Computed values

Q: What does DD-RSH-CAM with spin-orbit coupling give for CsCaSb (P4/nmm)?
A: The calculated difference between the lowest direct and fundamental band gaps (E_dir − E_g) in DD-RSH-CAM is 0.12 eV.

Q: What does r²SCAN give for NbFeRa₂O₆ (Fm3̄m)?
A: The density is 8.32 g/cm³, the energy above the convex hull of competing phases is 18 meV per atom and the cohesive energy (E_coh) is 5.85 eV per atom.